Computed values

In$_{2}$HfSe$_{3}$ in P2$_{1}$/m, neutral interstitial Hf (Hf$_\text{i}$), calculated in a cell of 48 atoms | HSE12 (remark: doubtful: the k-mesh, or the interpolation on it, may be too coarse) | net spin moment of the cell: 2 μB | largest spin moment on one atom: 0.335 μB
PbZrO3 in Pbam, S substituting for O (site 5 of 5), 1 in 24 | r2SCAN (remark: doubtful: the cell isn't fully relaxed) | calculated widest gap near the Fermi level: 2.926 eV | calculated gap between filled and empty levels: 2.926 eV
η-Fe$_{5}$Si$_{3}$, Rh atom occupying a Si lattice site (RhSi), 16.7% Rh substitution | r2SCAN | lattice constant a: 6.857 Å | lattice constant c: 4.650 Å | mean distance from the doped site to its 11 nearest neighbours: 2.569 Å | change in volume per atom: 5.097 %
ScBiTe$_{3}$ in R3m | r2SCAN+D3(BJ) | formation energy: -0.84 eV per atom
Rb$_{2}$AgVSe$_{4}$ in Fddd, (100) facet, t$_{film}$ = 7.4 Å | vdW-DF2 (remark: doubtful) | work function: 4.36 eV
InAl$_{4}$P$_{4}$As in R3m, (11-20) facet, t$_{film}$ = 4.0 Å | PBEsol+D3(BJ) | ionization potential: 5.79 eV
HfSe in I4$_{1}$md, P atom occupying a Se lattice site (PSe), 1 in every 18 substituted | r2SCAN+SOC (remark: doubtful: it includes the strain energy of another functional's geometry) | substitution energy: -0.26 eV
TaSi$_{4}$C$_{5}$ in P3m1, Ga atom occupying a Ta lattice site (GaTa), 1 in every 4 substituted | PBEsol | substitution energy: -0.14 eV
TiCu$_{4}$Al in Cmmm | LAK (remark: doubtful: it includes the strain energy of another functional's geometry) | formation energy: -0.17 eV per atom
CrPdP in P-62m, (10-10) surface, 21.9 Å film | HISS | density of states within about 0.2 eV of the Fermi level: 0.163 states/eV per atom | spin polarisation near the Fermi level: 7.29 % | largest spin moment on one atom: 3.714 μB
NbW$_{4}$Mo in Amm2, (010) facet, t$_{film}$ = 6.3 Å | PBEsol (remark: doubtful: the cells may differ in a second way, such as a distortion that only some of them made, so their differences needn't come from the stated change) | density of states within about 0.2 eV of the Fermi level: 0.974 states/eV per atom
Zn6Sb3AsO12 in Pc | SevenNet-0+D3(BJ) (machine-learned potential) | volume: 15.6 Å³ per atom